Calculated properties

According to evGW0 from r2SCAN, monoclinic In$_2$S$_3$SeZn in No. 10 has a minimum vertical QP gap in eigenvalue-only self-consistent GW with fixed W (evGW0) of 2.68 eV.

According to evGW0 from r2SCAN, BeTe in F-43m has a minimum vertical QP gap in eigenvalue-only self-consistent GW with fixed W (evGW0) of 5.18 eV. When it is measured, the smallest direct gap is 4.1 eV (zinc blende, 300 K, optical reflection).